compound  case  method  remark  result
bare CoSi2(111), ending in a Si-Co-Si trilayer  C atom (bonded to O and W; one of 4 alike) of intact adsorbed W(CO)6, coverage 0.91 per nm²  r2SCAN+rVV10  partly dissociated, with a bond stretched by over 18%; at best metastable, as a reacted form is lower  bond length C-O 1.15 Å; bond length C-W 2.08 Å; height above the adsorbate-free surface's top heavy atom 2.5 Å
amorphous Hf2Si2O5N2  reaction Si-N + NH3 → Si-NH2 + H-N of one molecule with one Si-N bond, at one 1.69 Å bond picked as typical, with the attacked Si bonded to 2 O and 2 N, and the leaving N to 3 Si at angles of 120° and 151° to the bond  PBE0-D3(BJ) on r2SCAN+rVV10 geometries  the same calculation in r2SCAN+rVV10 missed its lab check on reaction energies; a learned potential made the glass; other bonds change too; the search is unsure in glasses with a metal; the attacked bond doesn't fully break  reaction energy (from the free gas and the empty glass, negative if favourable) 1.41 eV
gas-phase reaction SiH3CH2CHCH2 → CH2CCH2 + SiH4  -  optB88-vdW//PBE0-D3(BJ)  not checked against measurements  reaction enthalpy at 298 K 139.6 kJ/mol
2H-WS2 (P63/mmc) with N on 2.08% of the S sites (7.7×10²⁰ cm⁻³)  bulk layered crystal, periodic array of neutral dopants, at the undoped r2SCAN+rVV10 lattice, no spin-orbit coupling  TASK on r2SCAN+rVV10 geometries  the same calculation in HSE06 missed its lab check  optical effective mass (undoped host with as many holes in rigid bands) 0.760 m_e; unscreened plasma energy (undoped host with as many holes in rigid bands) 1.18 eV
aqueous [Sc(OH)3(H2O)3]  distorted octahedral, singlet  ωB97M-V/SMD//B3LYP-D4 with no outer waters  -  HOMO energy -10.363 eV; LUMO energy (may be a diffuse state) 0.511 eV; continuum solvation energy -275.0 kJ/mol; dipole moment 19.65 D
beta-gallia  Fe(Ga), charge 0, spin 5/2, on the Ga site with 6 O at a mean 2.00 Å, about Cs symmetry, nucleus: O with 3 Ga at 1.86 to 2.07 Å and 1 Fe at 2.12 Å, 2.12 Å from the atom with the most spin, mean of 2 alike  PBEsol on HSE06 geometries  -  isotropic ¹⁷O hyperfine coupling a -9.72 MHz; axial ¹⁷O hyperfine coupling b (A∥ = a + 2b) -2.65 MHz; quadrupole coupling eQVzz/h of ¹⁷O -2.58 MHz; net spin on the atom (in its Voronoi cell) 0.087 electrons
elementary step AlHI* → AlI* + H* on the NiAl(110) surface  -  non-spin-polarized r2SCAN+rVV10//rev-vdW-DF2  the same calculation in rev-vdW-DF2 missed its lab check; these minima needn't be the lowest  forward barrier from the local minimum just before the transition state 0.060 eV; reverse barrier from the local minimum just after the transition state 0.177 eV
an isolated pair of neutral F and Ru atoms  lowest electronic state found, relative to the separate atoms  scalar-relativistic CCSD(T)  not checked against measurements  interaction energy (1.3 Å apart) 6.855 eV; interaction energy (1.4 Å apart) 1.887 eV; interaction energy (1.5 Å apart) -1.000 eV
polar orthorhombic (Pca21) Hf0.5Zr0.5O2  (101) film at +3% biaxial strain, one quasi-random Hf16Zr16O64 cell, single domain, axis 1 the long one and 3 along the polarization as counted from fluorite  DFT-r2SCAN  not checked against measurements  piezoelectric constant e31 -6.56 C/m²; piezoelectric constant e32 -4.16 C/m²; piezoelectric constant e15 -0.69 C/m²; piezoelectric constant e24 0.65 C/m²
BuPO3H2 adsorbed on amorphous SiO2 with 2.1 OSiMe3 and 2.1 OH per nm²  non-dissociative adsorption, θ = 0.69 nm⁻²  HSE06-D3//r2SCAN+rVV10  not checked against measurements; one small patch, and a learned potential made the glass; the surface is metastable, as it has a lower form  adsorption energy (negative if bound) -1.51 eV
In-Ga-O in the amorphous phase (In:Ga at. ratio 1:1)  Ga atom (bonded to 4 O; to 5 O without the defect; 2.29 Å from the defect) at an O vacancy (charge +2; the missing O was bonded to 3 In and 1 Ga; nearest metals In at 2.2 Å, Ga at 2.3 Å, In at 2.5 Å, In at 2.6 Å and Ga at 3.8 Å)  DFT-r2SCAN  not checked against measurements; a learned potential made the glass; without the cell's charged background, about 0.2 eV higher per unit of positive charge; with the core hole its sign may differ  initial-state Ga 1s binding-energy shift (relative to its element's mean in the defect-free film) 0.17 eV; initial-state Ga 1s binding-energy shift (relative to the same atom without the defect) 0.28 eV
dissociation of adsorbed CHNH into adsorbed HCN and an adsorbed H atom on Si-terminated IrSi(011) (axes b < a < c)  -  rev-vdW-DF2  not checked against measurements  reaction energy (each species adsorbed separately) 0.70 eV